DFT results

Formula, Space group, Method, Remark, Result
Fm-3m ZrO2(111) on R-3 SbI3(0001), -, r2SCAN+rVV10 with HSE06 band edges, -, VBM of ZrO₂ relative to SbI₃ -1.19 eV; CBM of ZrO₂ relative to SbI₃ 1.62 eV
cubic CdS(110) deposited on BaSnO₃(110), -, r2SCAN+rVV10 with HSE06 band edges, -, VBM of CdS relative to BaSnO₃ 1.30 eV; CBM of CdS relative to BaSnO₃ 0.825 eV
Nb₂GaC(0001)/HfO₂(010) (Pbca) interface, -, r2SCAN+rVV10, -, shortest interfacial contact distance 2.10 Å
Sr(001)/fluorite-type CaF₂(111), -, r2SCAN+rVV10, -, metal–substrate distance 2.41 Å
BiOCl/GaTe vdW heterojunction, -, HSE06 with r2SCAN's spin-orbit shift, -, calculated band gap Eg of GaTe 2.11 eV; calculated band gap Eg of BiOCl 3.51 eV
AgCd₂GaS₄(010)/KErS₂(0001) interface, -, r2SCAN+rVV10, -, interface separation energy 0.342 J/m²; shortest interfacial contact distance 3.29 Å; interface dipole barrier 2.43 eV
hexagonal Hf₂ZnN, P6₃/mmc, DFT (r2SCAN), -, ρ_calc 11.67 g/cm³; formation energy ΔEcp relative to the most competing phases 96 meV/atom; E_coh per atom 5.79 eV per atom; DOS at the Fermi level 0.37 per eV per atom
BN/BiOBr vdW heterojunction, -, HSE06 with r2SCAN's spin-orbit shift, -, calculated band gap Eg of BiOBr 3.08 eV; calculated band gap Eg of BN 5.65 eV
"GaAs₀.₈₁₂₅Sb₀.₁₈₇₅/In₀.₁₈₇₅Al₀.₁₈₇₅Ga₀.₆₂₅As, (001) orientation, at the in-plane lattice constant of In₀.₁₈₇₅Al₀.₁₈₇₅Ga₀.₆₂₅As", -, HSE06 with spin–orbit coupling, -, CBM of In₀.₁₈₇₅Al₀.₁₈₇₅Ga₀.₆₂₅As relative to GaAs₀.₈₁₂₅Sb₀.₁₈₇₅ 0.0391 eV; VBM of GaAs₀.₈₁₂₅Sb₀.₁₈₇₅ relative to In₀.₁₈₇₅Al₀.₁₈₇₅Ga₀.₆₂₅As 0.310 eV; calculated band gap Eg of GaAs₀.₈₁₂₅Sb₀.₁₈₇₅ 0.936 eV; calculated band gap Eg of In₀.₁₈₇₅Al₀.₁₈₇₅Ga₀.₆₂₅As 1.29 eV
tetragonal ZrO₂(100) covered by Cu₆Sn₅(001), -, r2SCAN+rVV10 with HSE06 band edges, this method failed a lab check: a barrier's change between two metals on one substrate, φBn 1.55 eV; φBp 4.14 eV
SiSe₂(010) deposited on CdP₂(100), -, r2SCAN+rVV10 with HSE06 band edges, -, VBM of SiSe₂ relative to CdP₂ -1.55 eV; CBM of SiSe₂ relative to CdP₂ -1.01 eV
PdSe₂(001) deposited on BaCu₂O₂(001), -, r2SCAN+rVV10 with HSE06 band edges, -, VBM of PdSe₂ relative to BaCu₂O₂ 0.612 eV
ZrNBr/PbI₂ vdW heterojunction, -, r2SCAN+rVV10, -, interlayer binding energy 10.1 meV/Å²; d_int 3.62 Å; interfacial dipole step ΔV -0.0132 eV
TiN(001) on SrF2(111) (fluorite structure), -, r2SCAN+rVV10, this method failed a lab check: a work of adhesion's change between two substrates, work of interfacial separation per unit area 0.480 J/m²; work of adhesion (lesser of the work of separation and twice the metal surface energy) 0.482 J/m²; Young–Dupré contact angle 137 degrees
Ru(101̄1)/rhombohedral Ga₂O₃(011̄2) interface, -, r2SCAN+rVV10, this method failed a lab check: work of separation, interface separation energy 2.17 J/m²
ZnSe₂(110)/As₂Se₃(010) interface, -, r2SCAN+rVV10, -, interface separation energy 0.345 J/m²; shortest interfacial contact distance 3.09 Å; interface dipole barrier 0.295 eV
Pd(111)/SnSe(100) (Pnma) interface, -, r2SCAN+rVV10, -, shortest interfacial contact distance 2.56 Å; interface dipole barrier 1.38 eV
SrZrN₂(101̄4) deposited on MnF₂(110), -, r2SCAN+rVV10 with HSE06 band edges, -, VBM of SrZrN₂ relative to MnF₂ 1.63 eV; CBM of SrZrN₂ relative to MnF₂ -2.04 eV
Pnma Sr2Sn(100) on F-43m SiGe(110), -, r2SCAN+rVV10, -, interface separation energy 1.46 J/m²; shortest interfacial contact distance 2.57 Å; interface dipole barrier -2.84 eV
ZnGa₂O₄(110) deposited on PbF₂(110), -, r2SCAN+rVV10 with HSE06 band edges, -, VBM of ZnGa₂O₄ relative to PbF₂ -0.193 eV; CBM of ZnGa₂O₄ relative to PbF₂ -1.20 eV
"CaCN₂(112̄0) covered by Ag(110), coincidence cell 3", -, r2SCAN+rVV10 with HSE06 band edges, this method failed a lab check: a barrier's change between two metals on one substrate, φBn 2.62 eV; φBp 2.24 eV
"CaMnO₃(001) deposited on cubic HfO₂(110), coincidence cell 2", -, r2SCAN+rVV10 with HSE06 band edges, -, VBM of CaMnO₃ relative to HfO₂ -1.52 eV; CBM of CaMnO₃ relative to HfO₂ -5.04 eV
"CsAu(100) deposited on InP(100), coincidence cell 2", -, r2SCAN+rVV10 with HSE06 band edges, -, VBM of CsAu relative to InP -0.00962 eV; CBM of CsAu relative to InP -0.321 eV
amorphous Hf0.7Ta0.3O1.31N0.56 on GaN, -, r2SCAN with hybrid band edges, a learned potential made the glass; this method failed a lab check: barrier for electrons, CBM of Hf₀.₇Ta₀.₃O₁.₃₁N₀.₅₆ relative to GaN 0.848 eV
I4/mmm In(110) on Pm-3m TbMg(100), -, r2SCAN+rVV10, -, interface separation energy 2.29 J/m²; shortest interfacial contact distance 3.08 Å; work function of In minus that of TbMg 1.19 eV
Pm-3m Mg3NF3(100) on Cmce LaOS(201), -, r2SCAN+rVV10, -, interface separation energy 0.882 J/m²; shortest interfacial contact distance 1.98 Å; interface dipole barrier -0.729 eV
Mo(110) on SnO(001) (litharge structure), -, r2SCAN+rVV10, this method failed a lab check: a work of adhesion's change between two substrates, work of interfacial separation per unit area 1.71 J/m²; work of adhesion (lesser of the work of separation and twice the metal surface energy) 1.71 J/m²; Young–Dupré contact angle 119 degrees
"TaC(100)/PtCoO₂(0001) interface, coincidence cell 2", -, r2SCAN+rVV10, -, interface separation energy 4.82 J/m²; shortest interfacial contact distance 2.11 Å; work function of TaC minus that of PtCoO₂ -1.57 eV
Fm-3m TaC(100) on F-43m AgI(110), -, r2SCAN+rVV10, -, shortest interfacial contact distance 2.21 Å; interface dipole barrier -0.805 eV
P42/mnm FeGa3(001) on Pa-3 RuSe2(100), -, r2SCAN+rVV10 with HSE06 band edges, -, VBM of FeGa₃ relative to RuSe₂ 0.142 eV; CBM of FeGa₃ relative to RuSe₂ -0.164 eV
FeCo(110)/RuP₂(010) interface, -, r2SCAN+rVV10, -, shortest interfacial contact distance 2.16 Å; interface dipole barrier -0.164 eV
single-layer ZrS₂ supported on NbC(100), -, r2SCAN+rVV10, -, energy per unit area to separate the interface into unrelaxed slabs 1.02 J/m²; interlayer spacing at the contact 2.73 Å; work function Φ of the contact 3.74 eV; vacuum level (VL) shift due to the added sheet 1.47 eV